With RPBE, we obtain for SnGeSi (space group Pmm2) (-0.75% uniaxial strain along [001]) a density of states within about 0.4 eV of the Fermi level of 0.090 states/eV per atom.